Calculated properties

Compound, Symmetry, System, Functional, Remark, Result
CdZn₄S₂Se₃, No. 44, -, r2SCAN+D3(BJ)-ATM, -, theoretical smallest direct gap 1.692 eV
(100)-oriented Cs₂IrCl₄Br₂ surface, No. 139, 14.8 Å film, N12, -, theoretical band gap 0.00 eV
Au3SbBi2, Cmcm, "(100) surface, 6.8 Å film", DFT-HSE06, -, theoretical band gap 0.00 eV
MoAl₄, No. 1, "Si_Al (site 2 of 7), 1 in 24", r2SCAN+SOC, doubtful: it includes the strain energy of another functional's geometry, substitution energy 0.09 eV
(100)-oriented AgAl₃ surface, No. 129, 7.2 Å film, DFT-PBEsol, -, surface energy 1.10 J/m2
D022 NbPd₃, -, "Cd_Pd (site 1 of 2), 1 in 27", SCAN+rVV10, -, density of states within about 0.4 eV of the Fermi level 0.476 states/eV per atom
Zr₃Ru₄Ga, No. 166, "V_Zr⁰ (14-fold site), 32-atom cell", DFT-r2SCAN, -, mean outward shift of the defect site's first shell of neighbours -0.051 Å; largest shift of a host atom 0.270 Å
(11-20)-oriented CrMo₂CN₂ surface, No. 187, 5.6 Å film, DFT-r2SCAN, -, density of states within about 0.2 eV of the Fermi level 0.532 states/eV per atom
Mg₃Zr₄, No. 176, -, DFT-HSE06, -, theoretical band gap 0.00 eV
TaMn, No. 221, -, r2SCAN+rVV10, -, volume 14.0 Å³/atom
CoPd, -, "(10-10)-cut slab, about 9 Å thick ({211} on the underlying cubic axes)", DFT-PBEsol, -, density of states within about 0.2 eV of the Fermi level 1.282 states/eV per atom; spin polarisation near the Fermi level -50.47 %; largest spin moment on one atom 1.960 μB
(010)-oriented TiNiSi-type MnCoGe surface, -, 3.7 Å film, DFT (LDA), doubtful: it includes the strain energy of another functional's geometry, surface energy 2.31 J/m2
(10-10)-oriented ZrCuAl surface, No. 189, 11.3 Å film, DFT-r2SCAN, -, theoretical band gap 0.00 eV
Heusler MgPd₂Sb, -, "Sn_Sb, 1 in 8", DFT-r2SCAN, -, substitution energy -0.30 eV
La3In2Ge, -, "(10-10) film, about 9 Å thick (on the ordered crystal's own axes), with Al for the outermost In", DFT-PBEsol, -, density of states within about 0.2 eV of the Fermi level 0.892 states/eV per atom
ScHfZr₆, No. 38, "Scᵢ⁰, 32-atom cell, from the pure elements", DFT-r2SCAN, -, formation energy 2.91 eV
TiNbMo₄, No. 65, -, DFT-PBEsol, -, density of states within about 0.2 eV of the Fermi level 0.577 states/eV per atom; shear modulus (Hill average) 103.0 GPa; Young's modulus (Hill average) 268.8 GPa; Poisson's ratio (Hill average) 0.305; longitudinal speed of sound in a polycrystal 6.289 km/s; transverse speed of sound in a polycrystal 3.330 km/s
Co₈PdS₈, No. 139, "Zn_Co, 1 in 16", DFT-HSE06, -, density of states within about 0.4 eV of the Fermi level 0.362 states/eV per atom
Ti4CoZn3, P4/mmm, "(110) surface, 10.7 Å film", PET-OMat-S (machine-learned potential), -, surface energy 1.68 J/m2
TiMoGe₄, -, "(110)-cut slab, about 8 Å thick (on the ordered crystal's own axes), with Al for the outermost Ge", DFT (LDA), -, work function 4.23 eV
Pt₃Si, No. 62, "Al_Si, 1 in 8", DFT-PBEsol, -, density of states within about 0.4 eV of the Fermi level 0.341 states/eV per atom
Pb₇Ge₅O₁₆, No. 6, -, MACE-MPA-0 (machine-learned potential), doubtful: it relaxed to a cell whose proportions differ from the given one's by over 8%, volume 18.2 Å³/atom
Ga₄Al₃P₇, No. 44, "Ge_Ga (site 1 of 2), 1 in 8", DFT (LDA), doubtful: it includes the strain energy of another functional's geometry, substitution energy 1.54 eV
PtAg₃, No. 221, "In_Ag, 1 in 24", optPBE-vdW, doubtful: it includes the strain energy of another functional's geometry, substitution energy -0.95 eV
CsCaBr₃ (cesium calcium bromide), No. 63, "(100) slab, 4.3 Å film", DFT-HSE06, -, surface energy 0.17 J/m2
TiNb₂Ge₆, No. 21, "V_Ge⁰ (next to 5 Ge, 4 Nb and 1 Ti), 36-atom cell, from the pure elements", DFT-r2SCAN, -, formation energy 1.83 eV
PtAu₄, No. 87, "V_Au⁰, 30-atom cell, Pt-rich", r2SCAN+rVV10, -, formation energy 0.94 eV
Sc₂Mo₂C₃, No. 12, -, DFT (LDA), -, density of states within about 0.2 eV of the Fermi level 0.373 states/eV per atom
SrReO₃, No. 12, "vanadium at the Re position, 1 in 6", r2SCAN+D3(BJ)-ATM, -, substitution energy -1.62 eV
TaPt₃Se₆Te₂, No. 156, -, BEEF-vdW, doubtful: it relaxed to a cell whose proportions differ from the given one's by over 8%, density of states within about 0.4 eV of the Fermi level 0.359 states/eV per atom
(001)-oriented TiVO₄ surface, No. 12, 6.2 Å film, AM05, doubtful: it includes the strain energy of another functional's geometry, surface energy 0.67 J/m2
(10-10)-oriented Mg₄Rh₂PtAu surface, No. 166, 5.1 Å film, BEEF-vdW, -, work function 4.15 eV